Computed values

Within rev-vdW-DF2, AlH3(N(CH3)3) adsorbed on Al/Sc-terminated Al3Sc(111) precovered with 2.5 acac per nm² (2.03 nm² cell, acac: acetylacetonate) (remark: it may split as it lands) is found to have a shortest bond from adsorbate Al to surface Al of 2.62 Å, a shortest bond from adsorbate Al to surface Sc of 2.83 Å, a shortest bond from adsorbate H to surface Sc of 2.15 Å, a shortest bond from adsorbate H to surface Al of 1.87 Å, a Al-N bond length within the adsorbate of 2.07 Å and a longest C-N bond length within the adsorbate of 1.49 Å.
Within rev-vdW-DF2, AlCl2 adsorbed on Al/Cu-terminated η2-CuAl(001) (axes b < c < a) is found to have a shortest bond from adsorbate Al to surface Al of 2.48 Å, a shortest bond from adsorbate Al to surface Cu of 2.61 Å, a shortest bond from adsorbate Cl to surface Al of 2.50 Å and a Al-Cl bond length within the adsorbate of 2.25 Å.